- triclinic C12H16ClN5O2S (P-1, triclinic): r²SCAN+rVV10 formation energy -0.17 eV per atom
- monoclinic Au1 Ca2 Pd1 (P2_1/m, monoclinic): r2SCAN formation energy -0.79 eV per atom